Q: What does r2SCAN give for η2-AlCu (space group C2/m, no. 12) (P-1 symmetry prior to optimization)?
A: The near-Fermi-level density of states (DOS, window half-width ≈ 0.2 eV) is 0.199 states/eV per atom and the ΔE (vs. C2/m phase) is -0.60 meV/atom.

Q: What does PBEsol give for Pd2GeAl (space group C222, no. 21)?
A: The near-Fermi-level density of states (DOS, window half-width ≈ 0.2 eV) is 0.450 states/eV per atom and the average Fermi velocity is 5.916 10⁵ m/s.

Task: estimate the PBEsol result for lithium niobate-type TiFeO3 (+0.75% (0001) biaxial strain) (remark: doubtful).
Answer: near-Fermi-level density of states (DOS, window half-width ≈ 0.2 eV) 0.424 states/eV per atom and spin polarization near the Fermi level -99.98 %

Task: estimate the revTPSS result for InBP2 (space group P-3m1).
Answer: near-Fermi-level density of states (DOS, window half-width ≈ 0.2 eV) 0.227 states/eV per atom

Task: estimate the PW91 result for BaPd2P2 (space group I4/mmm) (started as C2/m) (remark: doubtful).
Answer: near-Fermi-level density of states (DOS, window half-width ≈ 0.2 eV) 0.422 states/eV per atom

Task: estimate the LDA result for SnSSe (space group R3m, no. 160).
Answer: near-Fermi-level density of states (DOS, window half-width ≈ 0.2 eV) 0.326 states/eV per atom and average Fermi velocity 6.494 10⁵ m/s

Task: estimate the PBEsol result for CrFe3Si4 (space group R3, no. 146).
Answer: near-Fermi-level density of states (DOS, window half-width ≈ 0.2 eV) 0.756 states/eV per atom, spin polarization near the Fermi level -9.74 % and maximum site-projected spin moment 0.627 μB

Task: estimate the PBEsol result for RuRhCo2 (space group P3m1) (+1.5% biaxial strain in the (0001) plane).
Answer: near-Fermi-level density of states (DOS, window half-width ≈ 0.2 eV) 1.065 states/eV per atom, average Fermi velocity 3.585 10⁵ m/s, spin polarization near the Fermi level -9.68 %, maximum site-projected spin moment 1.682 μB, energy relative to the unstrained structure 8.629 meV/atom and avg. in-plane stress (+ = tension) 7.441 GPa

Task: estimate the r2SCAN result for InAl3C3 (space group P-6m2, no. 187).
Answer: near-Fermi-level density of states (DOS, window half-width ≈ 0.2 eV) 0.210 states/eV per atom

Q: What does LDA give for Cr2PAs (space group Pmn21, no. 31) (uniaxial strain ε = +3% along [010])?
A: The near-Fermi-level density of states (DOS, window half-width ≈ 0.2 eV) is 0.935 states/eV per atom, the spin polarization near the Fermi level is 38.57 % and the maximum site-projected spin moment is 1.050 μB.

Q: What does PBE give for C15 TaCo2 (in the ZrCo2 lattice)?
A: The near-Fermi-level density of states (DOS, window half-width ≈ 0.2 eV) is 1.474 states/eV per atom, the spin polarization near the Fermi level is -17.42 % and the maximum site-projected spin moment is 0.285 μB.

Task: estimate the PBE result for AgCuAl2 (space group Imm2, no. 44) (in the NiCuAl2 lattice).
Answer: near-Fermi-level density of states (DOS, window half-width ≈ 0.2 eV) 0.223 states/eV per atom, average Fermi velocity 8.499 10⁵ m/s, Drude plasma energy ħω_p averaged over directions 6.311 eV and direction-averaged resistivity scaling figure of merit (ρ0λ) 13.31 10⁻¹⁶ Ω m²

Task: estimate the PBEsol result for Ba2Sc2CAs2 (space group P-6m2) (remark: doubtful).
Answer: near-Fermi-level density of states (DOS, window half-width ≈ 0.2 eV) 0.487 states/eV per atom

Q: What does LDA give for AuScSTe (space group R3m, no. 160) (in the AuAlSTe lattice) (remark: doubtful)?
A: The near-Fermi-level density of states (DOS, window half-width ≈ 0.2 eV) is 0.080 states/eV per atom.

Task: estimate the PBE result for Ti2AgIn (space group P4mm, no. 99) ([100] axis strained by +2%, remaining dimensions unchanged).
Answer: near-Fermi-level density of states (DOS, window half-width ≈ 0.2 eV) 0.988 states/eV per atom and average Fermi velocity 2.608 10⁵ m/s

Q: What does LDA give for Ni2SeS (space group P-6m2, no. 187) (remark: doubtful: the average over energy may be far from the value at the Fermi level itself, and can even change the other way)?
A: The near-Fermi-level density of states (DOS, window half-width ≈ 0.2 eV) is 0.608 states/eV per atom.

Task: estimate the PBE result for Pt4GeSi (space group P-6m2, no. 187) (in the Co4GeSi lattice).
Answer: near-Fermi-level density of states (DOS, window half-width ≈ 0.2 eV) 0.382 states/eV per atom

Task: estimate the WC result for tetragonal TaRu (uniaxial strain ε = +3.6% along [100]).
Answer: near-Fermi-level density of states (DOS, window half-width ≈ 0.2 eV) 1.059 states/eV per atom, average Fermi velocity 4.484 10⁵ m/s, energy relative to the unstrained structure 12.36 meV/atom and applied uniaxial stress (σ > 0 for tension) 6.252 GPa

Q: What does BLYP give for Hf2ZrNb2N5 (space group R3m, no. 160)?
A: The near-Fermi-level density of states (DOS, window half-width ≈ 0.2 eV) is 0.338 states/eV per atom.

Q: What does PBEsol give for β-LiPb?
A: The near-Fermi-level density of states (DOS, window half-width ≈ 0.2 eV) is 0.335 states/eV per atom, the average Fermi velocity is 14.26 10⁵ m/s, the modulus of rigidity (Hill average) is 14.49 GPa, the polycrystalline Young's modulus (Hill) is 38.36 GPa, the C11 is 51.09 GPa and the C12 is 28.89 GPa.

Task: estimate the PBE result for AuNi3In4 (space group P3m1, no. 156).
Answer: near-Fermi-level density of states (DOS, window half-width ≈ 0.2 eV) 0.673 states/eV per atom

Q: What does PBE+D3(BJ) give for TaAsCl (space group R3m, no. 160) (shear strain of +3.6% between the [1-100] and [0001] directions)?
A: The near-Fermi-level density of states (DOS, window half-width ≈ 0.2 eV) is 0.521 states/eV per atom, the average Fermi velocity is 3.727 10⁵ m/s, the energy relative to the unstrained structure is 1.117 meV/atom and the shearing stress is 0.539 GPa.

Q: What does PBEsol give for Zr2Si3C3Sn2 (space group R3m) (on the lattice of Ti2Si3C3Sn2)?
A: The near-Fermi-level density of states (DOS, window half-width ≈ 0.2 eV) is 0.264 states/eV per atom.

Q: What does PBEsol give for CuZnS2 (space group Pmc21, no. 26) (uniaxial strain ε = -2.25% along [100])?
A: The near-Fermi-level density of states (DOS, window half-width ≈ 0.2 eV) is 0.619 states/eV per atom.